the Ti-Zn-Sn compound Ti$_{6}$ZnSn [P$\bar{6}$m2] was studied in DFT (PBE), where its lowest zone-centre optic mode frequency (negative when imaginary) equals 114.0 cm⁻¹.
Within DFT (PBE), lead zinc sulfide (PbZnS$_{2}$) [R$\bar{3}$m] (P = 6 GPa) is found to have an a of 3.786 Å, a lattice parameter c of 19.16 Å, a ρ of 7.052 g/cc, a mean nearest-neighbour (NN) spacing of 2.631 Å, a minimum distance from Zn to its nearest neighbors of 2.546 Å and a longest Zn bond length in the first coordination shell of 2.546 Å.